1. Te at the Σ9 (221)[1-10] symmetric tilt grain boundary in fcc Cu, one solute atom per 0.77 nm²: DFT (r2SCAN) (remark: not checked against measurements) E(solute at its as-cleaved free-surface site) − E(solute on a substitutional site in bulk Cu) -3.14 eV
2. S segregated to the coincidence interface between Cu(111) and Ti(0001), 0.66 nm² of interface per solute atom, supercell with 4:3 surface cells, rotation angle 30°, in-plane strains in Ti of -0.6% and -0.6%: DFT (r2SCAN) (remark: not checked against measurements; an idealized interface, with no sites tried inside the Ti; the conductor would break within itself first) E_seg^FS, solute from a bulk substitutional site in Cu to the Cu fracture surface (negative = binding) -2.19 eV